Relaxed structures from a DFT study of Ge on Nb's site at the 1/2⟨111⟩ edge dislocation in Nb (Im-3m)

They can include metastable forms and reference structures, such as a clean host or a free molecule. Learned potentials proposed many of the starting structures, and made any amorphous part.

The defect in the perfect supercell (GeNb215), relaxed in PBEsol with the first 40 atoms held:
216
Lattice="22.6749 0 0 11.3375 20.8283 4.0084 0 0 8.0168" pbc="T T T"
Nb 14.172 0 0
Nb 15.117 0 2.672
Nb 15.117 9.257 2.672
Nb 9.448 13.886 2.672
Nb 12.282 13.886 2.672
Nb 15.117 13.886 2.672
Nb 17.951 13.886 2.672
Nb 14.172 2.314 4.008
Nb 14.172 6.943 4.008
Nb 14.172 11.571 4.008
Nb 22.675 16.2 4.008
Nb 25.509 16.2 4.008
Nb 28.344 16.2 4.008
Nb 13.227 0 5.345
Nb 13.227 9.257 5.345
Nb 10.393 13.886 5.345
Nb 13.227 13.886 5.345
Nb 16.061 13.886 5.345
Nb 18.896 13.886 5.345
Nb 24.565 18.514 5.345
Nb 27.399 18.514 5.345
Nb 12.282 11.571 6.681
Nb 15.117 11.571 6.681
Nb 20.785 16.2 6.681
Nb 23.62 16.2 6.681
Nb 26.454 16.2 6.681
Nb 29.288 16.2 6.681
Nb 14.172 9.257 8.017
Nb 11.338 13.886 8.017
Nb 14.172 13.886 8.017
Nb 17.006 13.886 8.017
Nb 25.509 18.514 8.017
Nb 13.227 11.571 9.353
Nb 16.061 11.571 9.353
Nb 21.73 16.2 9.353
Nb 24.565 16.2 9.353
Nb 27.399 16.2 9.353
Nb 30.233 16.2 9.353
Nb 23.62 18.514 10.689
Nb 26.454 18.514 10.689
Nb 8.498 0.007 0.001
Nb 11.336 0.002 0.002
Nb 1.888 2.311 1.333
Nb 4.7 2.343 1.329
Nb 7.537 2.327 1.342
Nb 10.388 2.313 1.344
Nb 13.228 2.315 1.338
Nb 16.064 2.315 1.332
Nb 18.898 2.318 1.33
Nb 21.737 2.318 1.327
Nb 7.537 6.927 1.34
Nb 10.386 6.944 1.345
Nb 13.226 6.942 1.338
Nb 23.639 4.629 2.613
Nb 3.775 0.02 2.661
Nb 6.614 0.005 2.674
Nb 9.443 0.005 2.674
Nb 12.278 0.002 2.674
Nb 17.957 0.003 2.669
Nb 20.79 0.004 2.671
Nb 3.769 4.627 2.694
Nb 6.604 4.628 2.682
Nb 9.444 4.628 2.683
Nb 12.281 4.629 2.677
Nb 15.118 4.628 2.671
Nb 17.956 4.63 2.671
Nb 20.809 4.629 2.65
Nb 26.447 9.238 2.663
Nb 6.612 9.25 2.671
Nb 9.442 9.252 2.675
Nb 12.277 9.254 2.673
Nb 17.955 9.255 2.67
Nb 20.789 9.254 2.672
Nb 23.613 9.273 2.686
Nb 20.786 13.886 2.672
Nb 23.619 13.883 2.674
Nb 2.835 2.32 4.01
Nb 5.644 2.33 4.017
Nb 8.493 2.32 4.015
Nb 11.337 2.316 4.012
Nb 17.009 2.316 4.004
Nb 19.852 2.321 4.001
Nb 22.701 2.329 3.999
Nb 5.642 6.928 4.017
Nb 8.491 6.936 4.016
Nb 11.335 6.941 4.013
Nb 17.007 6.942 4.005
Nb 19.851 6.938 4.002
Nb 22.699 6.928 4
Nb 25.508 6.937 4.006
Nb 8.501 11.569 4.007
Nb 11.337 11.57 4.009
Nb 17.006 11.572 4.008
Nb 19.842 11.57 4.009
Nb 22.675 11.568 4.01
Nb 25.507 11.569 4.008
Nb 28.339 11.566 4.005
Nb 11.338 16.201 4.011
Nb 14.171 16.201 4.009
Nb 17.006 16.202 4.007
Nb 19.839 16.204 4.01
Nb 31.179 16.203 4.008
Nb 7.555 0.004 5.345
Nb 10.389 0.002 5.347
Nb 16.067 0.003 5.344
Nb 18.901 0.005 5.341
Nb 21.731 0.007 5.345
Nb 10.388 4.627 5.345
Nb 13.226 4.629 5.346
Nb 16.063 4.629 5.34
Nb 18.899 4.629 5.333
Nb 21.739 4.629 5.334
Nb 24.574 4.63 5.323
Nb 7.554 9.253 5.345
Nb 10.387 9.254 5.348
Nb 16.066 9.255 5.343
Nb 18.901 9.254 5.343
Nb 21.73 9.253 5.343
Nb 27.405 9.275 5.329
Nb 7.558 13.886 5.344
Nb 21.73 13.885 5.347
Nb 24.564 13.886 5.345
Nb 27.398 13.882 5.341
Nb 10.392 18.517 5.345
Nb 13.227 18.517 5.345
Nb 16.06 18.521 5.342
Nb 18.892 18.52 5.343
Nb 21.727 18.517 5.344
Nb 30.233 18.514 5.345
Nb 1.896 0.019 5.353
Nb 4.703 4.628 5.403
Nb 7.534 4.629 5.367
Nb 24.569 9.237 5.355
Nb 3.781 2.316 6.685
Nb 6.606 2.317 6.688
Nb 9.446 2.316 6.686
Nb 12.281 2.314 6.683
Nb 15.117 2.315 6.678
Nb 17.957 2.313 6.671
Nb 20.807 2.33 6.676
Nb 23.643 2.346 6.687
Nb 3.779 6.946 6.683
Nb 6.606 6.939 6.69
Nb 9.446 6.939 6.687
Nb 12.28 6.942 6.684
Nb 15.116 6.942 6.679
Nb 17.956 6.944 6.673
Nb 20.806 6.931 6.675
Nb 23.642 6.915 6.687
Nb 6.614 11.569 6.681
Nb 9.448 11.571 6.68
Nb 17.954 11.568 6.681
Nb 20.789 11.566 6.683
Nb 23.622 11.565 6.683
Nb 26.454 11.569 6.68
Nb 9.449 16.2 6.682
Nb 12.283 16.204 6.684
Nb 15.117 16.2 6.68
Nb 17.952 16.201 6.678
Nb 12.276 20.81 6.695
Nb 0.012 0.02 8.019
Nb 2.834 0.011 8.014
Nb 5.656 0.021 8.015
Nb 17.01 0.002 8.014
Nb 19.849 0.008 8.015
Ge 2.834 4.629 8.017
Nb 5.67 4.624 8.029
Nb 8.527 4.628 8.029
Nb 11.335 4.628 8.02
Nb 14.172 4.628 8.017
Nb 17.009 4.629 8.013
Nb 19.817 4.629 8.005
Nb 22.673 4.633 8.003
Nb 5.657 9.237 8.014
Nb 8.495 9.249 8.018
Nb 22.688 9.236 8.018
Nb 25.509 9.247 8.019
Nb 11.334 9.255 8.019
Nb 17.008 9.255 8.015
Nb 19.846 9.251 8.015
Nb 8.502 13.883 8.017
Nb 19.842 13.881 8.015
Nb 22.675 13.884 8.018
Nb 25.51 13.885 8.016
Nb 28.343 13.885 8.014
Nb 11.342 18.52 8.02
Nb 14.175 18.517 8.017
Nb 17.006 18.518 8.015
Nb 19.839 18.516 8.017
Nb 22.674 18.514 8.018
Nb 28.344 18.516 8.016
Nb 31.18 18.517 8.018
Nb 4.7 6.912 9.346
Nb 18.898 6.942 9.348
Nb 21.737 6.941 9.345
Nb 24.562 6.941 9.349
Nb 16.069 20.813 9.338
Nb 16.063 6.943 9.35
Nb 7.556 11.566 9.351
Nb 10.39 11.568 9.353
Nb 18.896 11.571 9.353
Nb 21.73 11.566 9.35
Nb 24.564 11.569 9.353
Nb 27.397 11.565 9.35
Nb 10.394 16.203 9.354
Nb 13.228 16.2 9.355
Nb 16.062 16.203 9.351
Nb 18.895 16.2 9.353
Nb 26.453 13.886 10.687
Nb 29.288 13.883 10.687
Nb 12.284 18.521 10.691
Nb 15.118 18.517 10.689
Nb 17.951 18.52 10.692
Nb 20.785 18.515 10.689
Nb 29.291 18.517 10.689
Nb 32.125 18.519 10.691
